Calculated properties

* amorphous indium zinc oxide with an atomic In:Zn ratio of 5:1, In atom (bonded to 5 O; to 6 O without the defect; 2.40 Å from the defect) at an O vacancy (charge 0; the missing O was bonded to 3 In and 1 Zn; nearest metals In at 2.1 Å, Zn at 2.1 Å, In at 2.1 Å, In at 2.4 Å and In at 3.8 Å): r²SCAN (remark: such values missed their lab check, which had only other elements; a learned potential made the glass; it may ionize in a larger cell) quadrupole coupling C_Q of ¹¹⁵In 233 MHz, field-gradient asymmetry η 0.68